First-principles data

DD-RSH-CAM run on hexagonal La2O3 in P-3m1, interstitial Al (remark: this charge state isn't settled) finished: distance from the Al atom to its nearest neighbour, O (charge 0) = 1.79 Å, distance from the Al atom to its nearest neighbour, O (charge -1) = 1.78 Å